DFT results

ZrTiPd (space group P4/mmm) by MS-B86bl → mean density of states in a window of roughly ±0.4 eV centred on E_F 0.758 states/eV per atom
hexagonal MgTa₃B₈ (space group P6/mmm) by MVS → mean density of states in a window of roughly ±0.4 eV centred on E_F 0.223 states/eV per atom